According to rev-vdW-DF2+U, CrBrI2 (Amm2) (remark: not the ground state; doubtful: it includes the strain energy of another functional's geometry) has an energy relative to the Ama2 phase of -0.110 meV per atom.
According to TASK, alpha-PbO (+6.75% shear strain between [100] and [001]) has a theoretical E$_g$ of 2.43 eV. Experiment gives unstrained PbO (tetragonal, P4/nmm) a band gap of 1.9 eV (indirect).
According to DFT-PBEsol, barium strontium silver arsenide (BaSrAgAs) (F$\bar{4}$3m, no. 216) has a bulk modulus of 39 GPa.
At the PET-OMat-S (machine-learned potential) level, MgPd$_4$Cu$_4$ intermetallic (I4/mmm, no. 139) shows a volume of 13.9 Å³/atom.
At the RPA@PBEsol level, nickel antimonide (Ni$_3$Sb) (I4/mmm, no. 139) (remark: doubtful: it includes the strain energy of another functional's geometry) shows an enthalpy of formation of -0.15 eV per atom. Experiment gives Ni3Sb (δ, Pmmn) a formation enthalpy of -75.3 kJ/mol.
At the DFT-PBEsol level, CsSbTe$_2$ (R3m, no. 160) (+1.2% shear strain between [0001] and [11-20]) shows a strain energy E$_s$ of 0.300 meV per atom and a shear stress of 0.210 GPa.
According to DFT-r2SCAN, MgLaYAl intermetallic (P4/nmm, no. 129) has a ρ$_{calc}$ of 4.215 g/cm³ and an average nearest-neighbour interatomic distance of 3.253 Å.
According to DFT-PBEsol, Mg$_4$Pd$_2$GaAl intermetallic (P$\bar{6}$2m, no. 189) has an enthalpy of formation of -0.51 eV per atom.
At the DFT-r2SCAN level, CsKTeSe (P3m1, no. 156) (+2.4% uniaxial strain along [11-20]) shows a volume of 45.1 Å³/atom.
At the DFT-r2SCAN level, cotunnite (PbCl2) (Pnma) (+2.25% shear strain between [010] and [100]) shows an average nearest-neighbour interatomic distance of 2.850 Å, a minimum first-shell coordination distance d$_{min}$ of Pb of 2.830 Å and a maximum distance from Pb to its first-shell neighbors of 3.134 Å.
According to PET-OMat-S (machine-learned potential), BiCo2F9 (P321) has a min. optical phonon freq. at Γ (imag. as negative) of 71.97 cm^-1.
At the rSCAN level, RhPtAl2 (Fm-3m) shows a theoretical E$_g$ of 0.00 eV.